Calculated properties

Formula	Symmetry	System	Method	Density of states within about 0.4 eV of the Fermi energy [states/eV per atom]
Pt3SnSe8	P-3m1	Nb dopant on a Pt site (Nb_Pt) (site 1 of 2), on 1 of 9 sublattice sites	DFT-r2SCAN	0.173
niobium metal	-	substitutional As impurity (As_Nb), x_As = 6.25%	DFT-r2SCAN	1.099